Task: estimate the r2SCAN result for CaTaAs$_2$ (R$\bar{3}$m, no. 166).
Answer: formation energy -0.89 eV/atom

Task: estimate the r2SCAN result for YSc$_3$Au$_2$ (Pmc2$_1$, no. 26).
Answer: unscreened plasma energy of free electrons 2.00 eV, least unscreened plasma energy over polarisations 1.52 eV, lowest plasmon 12.54 eV, plasmonic quality −ε1/ε2 at 633 nm 0.13, sunlight absorbed by an opaque piece 49 % and daylight through a 10 nm film 33 %

Q: What does r2SCAN+rVV10 shifted to the HSE06 gap give for Ba$_5$P$_4$ (Cmce, no. 64)?
A: The theoretical onset above band gap is 0.25 eV, the onset of direct absorption at 10 per μm is 2.12 eV, the direct absorption at 589 nm is 8.6 per μm and the efficiency of an ideal solar cell 0.5 μm thick by direct absorption is 22.4 %.

Task: estimate the r2SCAN+U result for Ca$_2$AlMoO$_5$ (Cc, no. 9).
Answer: distance to the next valence band of its spin 0.39 eV

Q: What does r2SCAN give for Zr6CuSb2 (P-62m)?
A: The unscreened plasma energy of free electrons is 2.83 eV, the least unscreened plasma energy over polarisations is 1.74 eV, the lowest plasmon is 16.86 eV, the sunlight absorbed by an opaque piece is 47 %, the daylight through a 10 nm film is 23 % and the width of hyperbolic range is 0.00 eV.

Task: estimate the r2SCAN result for ErZn12 (I4/mmm).
Answer: nearest neighbours (Zn–Zn) 2.54 Å and nearest neighbours (Er–Zn) 3.09 Å

Q: What does r2SCAN give for CuGe2SiP4 (I-42m)?
A: The unscreened plasma energy of free electrons is 3.76 eV, the least unscreened plasma energy over polarisations is 3.23 eV, the lowest plasmon is 1.30 eV, the width of clear window above plasmon is 0.00 eV, the sunlight absorbed by an opaque piece is 59 % and the daylight through a 10 nm film is 40 %.

Q: What does r2SCAN give for Hf$_2$WAl (P4/mmm, no. 123)?
A: The field gradient Vzz (Al) is -0.66 ×10²¹ V/m², the field gradient's asymmetry (Al) is 0.00, the quadrupole coupling size (Al) is 2.34 MHz and the highest NQR line (Al) is 0.703 MHz.

Task: estimate the HSE06 result for Ra$_2$YCr$_3$O$_8$ (P4/mmm, no. 123).
Answer: theoretical band gap 0.00 eV

Q: What does r2SCAN give for Sc$_6$IrGa$_3$ (P2$_1$/m, no. 11)?
A: The electrons per atom (filled shells, Sc 3d) is 1.9, the band centre from the Fermi level (filled shells, Sc 3d) is -1.82 eV, the electrons per atom (filled shells, Ir 5d) is 8.0, the band centre from the Fermi level (filled shells, Ir 5d) is -3.16 eV, the electrons per atom (filled shells, Ga 4s) is 1.2 and the band centre from the Fermi level (filled shells, Ga 4s) is -6.61 eV.

Task: estimate the r2SCAN result for Y$_2$Si (Cmcm, no. 63).
Answer: reflectance (450 nm) 48 %, reflectance (550 nm) 55 %, reflectance (633 nm) 48 % and reflectance (650 nm) 46 %

Q: What does r2SCAN give for Ca$_2$Ru$_2$O$_7$ (Fd$\bar{3}$m, no. 227)?
A: The mean Bader basin volume (Ca) is 11.6 Å³, the mean Bader basin volume (Ru) is 9.8 Å³ and the mean Bader basin volume (O) is 12.8 Å³.